Formula & Symmetry & System & Theory & DOS near EF (about ±0.2 eV) [states/eV per atom] \\
\hline
Al1 Au5 Mg4 & P4/mmm, No. 123 & (110) slab, 9.2 Å slab & r2SCAN & 0.308 \\
La1 Pt1 & Fm-3m, No. 225 & (110) slab, 8.4 Å slab & r2SCAN & 0.643 \\
As1 S5 Sc6 & C2/m, No. 12 & (010) slab, 11.0 Å slab & r2SCAN+rVV10 & 0.461 \\
SrPtCuAl5 & Imm2 & (010) surface, 10.9 Å film & HSE06 & 0.308 \\